Compound  Symmetry  System  Theory  Remark  N(E_F) [states/(eV atom)]
osmium monosilicide (OsSi)  Pm-3m  free-standing (100) slab, 3.09 nm thick,, 21-atomic-layer slab with two Si-terminated surfaces  PBEsol on rescaled r²SCAN geometries  functionals differ widely on its moments  0.314